orthorhombic GeSiO$_4$ (F222, no. 22); DFT-PBE (remark: doubtful); directional harmonic mean hole mass ⟨1/m$_h$*⟩⁻¹ 2.527 m0
monoclinic Ga$_6$Te$_4$SeS (Cm, no. 8); PBE+D3(BJ); directional harmonic mean hole mass ⟨1/m$_h$*⟩⁻¹ 0.350 m0; E$_{mix}$ (ref. Ga$_3$Te$_2$Se and Ga$_3$Te$_2$S, both C2/m) 0.549 meV atom⁻¹
Ga2Al2SbAs3 (Pm); DFT (r2SCAN); directional harmonic mean hole mass ⟨1/m$_h$*⟩⁻¹ 0.136 m0
α-GeSe; rev-vdW-DF2 (remark: doubtful); directional harmonic mean hole mass ⟨1/m$_h$*⟩⁻¹ 0.327 m0
orthorhombic In$_2$ClBr (Amm2, no. 38), free-standing 2D crystal, number of layers: 3; vdW-DF-cx; directional harmonic mean hole mass ⟨1/m$_h$*⟩⁻¹ 0.259 m0
tetragonal Mg$_2$SnSiN$_4$ (I$\bar{4}$, no. 82); DFT (LDA); directional harmonic mean hole mass ⟨1/m$_h$*⟩⁻¹ 1.042 m0
rhombohedral MgZnScAl$_3$O$_8$ (R3m, no. 160); DFT-PBEsol (remark: doubtful); directional harmonic mean hole mass ⟨1/m$_h$*⟩⁻¹ 1.676 m0
cubic Na$_3$LiH$_4$ (Pm$\bar{3}$m, no. 221); r2SCAN+D3(BJ)-ATM; directional harmonic mean hole mass ⟨1/m$_h$*⟩⁻¹ 1.058 m0; arithmetic mean of the Voigt and Reuss shear moduli 25.84 GPa; aggregate Young's modulus Y (VRH) 59.25 GPa; highest Gamma-point phonon wavenumber of the calculated cell 970.4 1/cm